Computed values

amorphous InGaZnO4 network, one H2 molecule, bottleneck of one cell, d(center–nearest atom) = 1.51 Å in the unperturbed host, guest–host d_min = 1.86 Å for H···O | transition-state theory on r2SCAN+rVV10 (remark: not checked against measurements; a learned potential made the glass; bonds of the glass change; for the intact gas, which may also react with the glass; the gas reacts beyond the saddle; uncertain by an order of magnitude or more; a real film may be far more permeable) | log₁₀[P/(mol m⁻¹ s⁻¹ Pa⁻¹)] (that cell, dilute gas, 25 °C) -45.1 | log₁₀[P/(mol m⁻¹ s⁻¹ Pa⁻¹)] (that cell, dilute gas, 200 °C) -33.5 | log₁₀[P/(mol m⁻¹ s⁻¹ Pa⁻¹)] (that cell, dilute gas, 400 °C) -27.7